{"compound": "GeSbSi", "space_group": "R-3m", "method": "r2SCAN+D4", "magnetic moment [μB/atom]": 0.00}
{"compound": "FeIn2SnO6", "space_group": "R3", "method": "DFT-r2SCAN", "remark": "the magnetic order is undecided", "magnetic moment [μB/atom]": 0.00}
{"compound": "BeSiTa", "space_group": "P6_3/mmc", "method": "DFT-r2SCAN", "magnetic moment [μB/atom]": 0.00}
{"compound": "AlF6NOZn", "space_group": "P3", "method": "r2SCAN+D3", "magnetic moment [μB/atom]": 0.00}